crystal & space group & system & method & cell volume per atom [A^3/atom] \\
\hline
Fe5ZnN2 & Cmmm, no. 65 & - & r²SCAN & 10 \\
FeCrMoO6 & P21/c, no. 14 & - & r²SCAN+U & 11 \\
Pd2S & P21212, no. 18 & without spin polarization & r²SCAN+rVV10 & 17 \\
Sc2ZrO & Cmmm, no. 65 & - & r²SCAN & 18 \\